1. HfVAg [#129]: PET-OMAD-S (machine-learned potential) E_f -0.02 eV atom⁻¹
2. Ga5Al3N7As [#156]: DFT (r2SCAN) (remark: doubtful: it includes the strain energy of another functional's geometry) E_f -0.85 eV atom⁻¹
3. Ba6MgLi [#139]: DFT-PBEsol E_f 0.01 eV atom⁻¹
4. Ti2SiSbTe2 [#115]: r2SCAN+rVV10 E_f -0.53 eV atom⁻¹
5. Ta4SnC2S [P-6m2]: MS2 (remark: doubtful: it includes the strain energy of another functional's geometry) E_f -0.55 eV atom⁻¹
6. ScNiC2 [#38]: hybrid DFT (HSE06) (remark: doubtful: it includes the strain energy of another functional's geometry) E_f -0.39 eV atom⁻¹
7. TiNbO4 [#119]: DFT (LDA) (remark: doubtful: it includes the strain energy of another functional's geometry) E_f -3.13 eV atom⁻¹
8. NbS2 [R3m]: rev-vdW-DF2 E_f -1.21 eV atom⁻¹; vs experiment: NbS2 (phase not stated): formation enthalpy = -356 kJ/mol, or -1.23 eV/atom (298.15 K)
9. MnNi5Al [#123]: DFT-PBEsol (remark: not the ground state) E_f -0.05 eV atom⁻¹
10. TaW2S6 [#8]: MS2 (remark: doubtful: it includes the strain energy of another functional's geometry) E_f -0.90 eV atom⁻¹
11. Sc4PtCdAlGa [#160]: DFT (r2SCAN) E_f -0.71 eV atom⁻¹
12. RhAl5Ir3 [#44]: DFT-PBEsol E_f -0.73 eV atom⁻¹
13. Cu3NiTe4 [#215]: SevenNet-l3i5 (machine-learned potential) E_f -0.06 eV atom⁻¹
14. Zr3GeN [Cmcm]: vdW-DF2 E_f -1.06 eV atom⁻¹
15. CsIBr6 [C2/m]: DFT-PBEsol E_f -0.70 eV atom⁻¹
16. Ga3SiCP2N [#6]: hybrid DFT (HSE06) (remark: doubtful: it includes the strain energy of another functional's geometry) E_f -0.21 eV atom⁻¹